Simulation summary

PET-OMat-S (machine-learned potential) gives Al substituting for Sn (site 3 of 3) in Sn5BiSe6 (C2/m) (1 in 20) (remark: doubtful: it relaxed to a cell whose proportions differ from the given one's by over 8%) a substitution energy of 0.25 eV. DFT-PBEsol gives the neutral point defect V(Ga) (next to 4 Sb) in Ga₃Al₄P₃Sb₄ (Cm) (42-atom supercell) a mean outward NN displacement Δr around the defect of -0.419 Å and a largest host-atom relaxation distance of 0.476 Å.